Computed values

## MgYRh [Pnma], (001) slab, 12.7-Å-thick slab
r2SCAN+SOC results
specific surface energy: 1.27 J m⁻²

## ZrNb4Mn5 [P4/mmm], (110) slab, 6.5-Å-thick slab
LDA results
remark: doubtful: it includes the strain energy of another functional's geometry
specific surface energy: 3.05 J m⁻²

## Sc3Zr [P4/mmm], (110) slab, 11.3-Å-thick slab
r2SCAN+SOC results
remark: doubtful: it includes the strain energy of another functional's geometry
specific surface energy: 1.27 J m⁻²

## Ca3InGa [Cmcm], (001) slab, 10.5-Å-thick slab
MACE-MPA-0 (machine-learned potential) results
specific surface energy: 0.55 J m⁻²

## SrAu3Si2 [C2/m], (100) slab, 7.3-Å-thick slab
PET-OMat-S (machine-learned potential) results
specific surface energy: 0.62 J m⁻²

## Rh2PdZn3 [P4/mmm], (110) slab, 8.4-Å-thick slab
r2SCAN+D3(BJ)+SOC results
remark: doubtful: it includes the strain energy of another functional's geometry
specific surface energy: 2.20 J m⁻²

## Ba4PBiO [I4mm], (100) slab, 12.8-Å-thick slab
r2SCAN results
specific surface energy: 0.58 J m⁻²

## CaMg2Y3 [P4/mmm], (110) slab, 5.3-Å-thick slab
r2SCAN results
specific surface energy: 0.85 J m⁻²